Computed values

Q: What does r2SCAN meta-GGA give for HgSnS (11-20) in P3m1, no. 156 (film thickness 7.9 Å)?
A: The VBM depth below vacuum is 5.03 eV.